Computed values

Formula	System	Theory	Remark	Result
α-quartz SiO₂(0001) with a geminal silanol density of 9.7 nm⁻²	etch step (*O)SiF3 + MeOH(g) → *OH + SiF3(OCH3)(g) (MeOH breaking the last Si-O back bond; once the site has reacted with 1 HF), A_cell = 1.44 nm²	RPBE//r2SCAN+rVV10	not checked against measurements; a better way to the gas may need less	energy required to desorb the volatile reaction product -0.67 eV
Si(100)-(2×1), with one H on each dimer atom	etch step (*Si)SiCl3 + HCl(g) → *SiH + SiCl4(g) (HCl breaking the last Si-Si back bond; once the site has reacted with 2 HCl), 1.18 nm² cell	r2SCAN+rVV10	not checked against measurements; includes a rearrangement after desorption; other bonds change too	desorption energy of the gaseous reaction product -1.36 eV